## the reaction Ru(C2H5)Cp(CO)2* + O* → Ru(C2H5)Cp(CO)* + CO2* on Ru(10-15) precovered with 5.9 O per nm², 1.69 nm² cell
r2SCAN+rVV10//rev-vdW-DF2 results
remark: the same calculation in rev-vdW-DF2 missed its lab check on clean surfaces' barriers; the layer rearranges into a higher form than its reference, and a lower one may exist; the barrier may be far too high, as the path may not begin at the reactant's lowest pose; the search may have missed a lower arrangement of the layer; the barrier may be too low, as DFT didn't follow the whole path; DFT didn't follow the whole path
E_TS − E_IS, with the reactants adsorbed separately as the initial state: 1.35 eV

## H-transfer step CH3OH(ad) + hfac(ad) → CH3O(ad) + hfacH(ad) on the (100) facet of Ir, Hhfac: hexafluoroacetylacetone (enol), hfac: hexafluoroacetylacetonate
r2SCAN+rVV10//rev-vdW-DF2 results
remark: the same calculation in rev-vdW-DF2 missed its lab check
E_TS − E_IS, with the reactants adsorbed separately as the initial state: 0.39 eV

## the reaction Rh(C2H4)2(acac)* + O* → Rh(CH3C(O)CHC(CH2)O)(C2H4)2* + OH* on Rh(111) precovered with 7.6 O per nm², 1.57 nm² cell, acac: acetylacetonate
RPBE//rev-vdW-DF2 results
remark: the layer has a lower arrangement that the search missed; the layer rearranges into a higher form than its reference, and a lower one may exist; the search may have missed a lower arrangement of the layer
E_TS − E_IS, with the reactants adsorbed separately as the initial state: 2.43 eV

## the reaction MoO2Br2* + Si* → MoO2Br* + SiBr* on Mo(321) precovered with 5.4 Si per nm², 1.11 nm² cell
rev-vdW-DF2 results
remark: this method missed its lab check on clean surfaces' barriers; it may split as it lands
E_TS − E_IS, with the reactants adsorbed separately as the initial state: 0.70 eV